| Compound | Space group | Case | Functional | Remark | Result |
|---|---|---|---|---|---|
| monoclinic HfO₂ | #14 | Sc_Hf-Liᵢ complex, charge 0 | r²SCAN | - | O Bader charge (mean of 2 atoms, 1.7 Å from defect centre) -1.33 e; atoms-in-molecules (AIM) charge of one oxygen atom 1.8 Å from the defect's center -1.39 e; atoms-in-molecules (AIM) charge of one oxygen atom 2.4 Å from the defect's center -1.35 e; O Bader charge (mean of 3 atoms, 2.8 Å from defect centre) -1.32 e; atoms-in-molecules (AIM) charge of one oxygen atom 2.9 Å from the defect's center -1.35 e; atoms-in-molecules (AIM) charge of one hafnium atom 3.0 Å from the defect's center 2.64 e |
| clean monoclinic ZrO₂(1̄11) surface | - | O atom (bonded to 2 O, and to Zr of the surface) of intact adsorbed O3, coverage 0.75 per nm² | r²SCAN on r²SCAN+rVV10 geometries | - | Bader charge on O in the ground state -0.11 e |
| amorphous SiO₂ bearing 4.1 OH groups per square nanometer | - | surface O atom (bonded to Si; accepting an H bond from O; 0.7 Å below the adsorbate-free surface's top heavy atom) beside intact adsorbed OH, coverage 0.69 per nm² | r²SCAN on r²SCAN+rVV10 geometries | one small patch, and a learned potential made the glass; the surface is metastable, as it has a lower form; a bond of the surface opens; less sure, as electrons probably drifted into a level that the hole pulls down | Bader charge on O in the core-hole state, including the charge of the hole -0.56 e; site-resolved O spin moment after core-hole creation 0.32 μB |
| La₂O₃(0001) (hexagonal phase, clean surface) | - | surface O atom (bonded to 2 La, and to C of the adsorbate; 1.2 Å above the adsorbate-free surface's top heavy atom) beside reacted hexafluorobutadiene (split into 3 × F (on La) and C4F3 (on La and O)), coverage 0.83 per nm² | r²SCAN on r²SCAN+rVV10 geometries | other products may be lower; a little less sure, as it converged slowly | Bader charge on O in the core-hole state, including the charge of the hole -0.75 e |
| beta-Ga₂O₃ (010) (clean surface) | - | surface O atom (bonded to 2 Ga, and to Ga of the adsorbate; 0.3 Å above the adsorbate-free surface's top heavy atom) beside reacted GaMe3 (split into C2H6Ga (on O) and CH3 (on Ga)), coverage 0.73 per nm² | r²SCAN on r²SCAN+rVV10 geometries | the surface is metastable, as it has a lower form; other products may be lower | Bader charge on O in the ground state -1.28 e; Bader charge on O in the core-hole state, including the charge of the hole -0.79 e |